DFT (r2SCAN) gives Sc$_6$Sb$_2$PS$_3$ [C2/m] a mean distance from the Sb site to its 6 nearest neighbours of 2.850 Å.